First-principles data

CuAuAg4 (space group C2/m, #12); EAM (force field); VRH shear modulus G: 37.27 GPa; VRH Young's modulus: 101.3 GPa; VRH Poisson's ratio: 0.359; longitudinal sound velocity v_l (polycrystalline): 3.782 km s⁻¹; isotropic aggregate V_S: 1.776 km s⁻¹; Debye characteristic temperature from elastic data: 235.2 K
K2MgGeSe4 (space group I-42m, #121); SevenNet-0 (machine-learned potential); VRH shear modulus G: 7.06 GPa; VRH Young's modulus: 18.68 GPa; second-order elastic constant C11: 26.53 GPa; second-order elastic constant C12: 10.46 GPa; second-order elastic constant C13: 8.30 GPa; second-order elastic constant C33: 57.12 GPa
MgCdAs4 (space group F222); r²SCAN; VRH shear modulus G: 20.82 GPa; VRH Young's modulus: 53.96 GPa; highest phonon frequency at q = 0 for the cell used in the calculation: 294.3 1/cm; mixing enthalpy with respect to I4122 CdAs2 and I4122 MgAs2: 2.369 meV/atom; VRH Poisson's ratio: 0.296; longitudinal sound velocity v_l (polycrystalline): 3.840 km s⁻¹
LiBaAs (space group P4/nmm, #129); PBEsol; VRH shear modulus G: 22.71 GPa; VRH Young's modulus: 56.50 GPa; second-order elastic constant C11: 73.30 GPa; second-order elastic constant C12: 15.27 GPa; second-order elastic constant C13: 24.79 GPa; second-order elastic constant C33: 55.32 GPa
In5PAs3Sb (space group Imm2); PET-OMAD-S (machine-learned potential); VRH shear modulus G: 23.99 GPa; VRH Young's modulus: 62.48 GPa; VRH Poisson's ratio: 0.302; empirically estimated Vickers hardness: 3.623 GPa; longitudinal sound velocity v_l (polycrystalline): 3.931 km s⁻¹; isotropic aggregate V_S: 2.092 km s⁻¹
NaAlP2Se6 (space group C2, #5); vdW-DF2; VRH shear modulus G: 11.03 GPa; VRH Young's modulus: 28.32 GPa; VRH Poisson's ratio: 0.284
BaSnSeTe (space group Pmm2, #25); SevenNet-0 (machine-learned potential); VRH shear modulus G: 7.79 GPa; VRH Young's modulus: 21.17 GPa; VRH Poisson's ratio: 0.358; longitudinal sound velocity v_l (polycrystalline): 2.678 km s⁻¹; isotropic aggregate V_S: 1.259 km s⁻¹; Debye characteristic temperature from elastic data: 124.3 K
B2 RhAl; PET-OMAD-S (machine-learned potential); VRH shear modulus G: 99.10 GPa; VRH Young's modulus: 253.3 GPa; second-order elastic constant C11: 299.4 GPa; second-order elastic constant C12: 135.8 GPa; second-order elastic constant C44: 112.7 GPa; VRH Poisson's ratio: 0.278